Simulation summary

Ga_Hf near the a-HfO2/a-InGaZn4O7 interface (3.8 Å from interface 1 in a-HfO2, coordinated by 7 O) was studied in DFT-HSE06 (remark: one site in one model; includes a wider rearrangement of the stack; its depth differs with its charge; this method missed its lab check), where its transition level above valence band of amorphous InGaZn4O7 (+1/-1) equals 1.62 eV, its transition level below conduction band of amorphous InGaZn4O7 (+1/-1) equals 0.85 eV, its transition level above valence band of amorphous HfO2 (+1/-1) equals 1.43 eV and its transition level below conduction band of amorphous HfO2 (+1/-1) equals 4.12 eV.

Within DFT-r2SCAN, interstitial H near the interface of amorphous Al2O3 on amorphous InGaZn4O7 (2.1 Å into the amorphous InGaZn4O7 from interface 2, bonded to 1 O at charge +1, bonded to 1 O at charge -1) (remark: one site in one model; one charge is only metastable; the glass itself may hold the carrier; includes a wider rearrangement of the stack; the H stays a proton, with its electrons on the stack's own atoms; not converged with the cell's size; its depth differs with its charge; the same calculation in HSE06 missed its lab check) is found to have a transition level above valence band of amorphous InGaZn4O7 (+1/-1) of 2.14 eV.